F-modified Si(100) (13.5 F nm⁻² added to the bare p(2×2) buckled-dimer reconstruction), one impact of a neutral 5 eV Cl atom, normal incidence at 0 K, aimed 0.1 Å off the highest Si, the path missing an F 0.8 Å above the top by 1.30 Å and a second F 0.6 Å above the top by 1.50 Å; r²SCAN molecular dynamics (remark: one trajectory, not a mean); maximum depth d_max of Cl below the topmost host atom (negative above it): -1.39 angstrom; distance of closest approach between the projectile and any F atom: 2.09 angstrom; distance of closest approach between the projectile and any Si atom: 1.74 angstrom; maximum Si recoil energy in the slab: 1.47 eV; maximum F recoil energy in the slab: 1.66 eV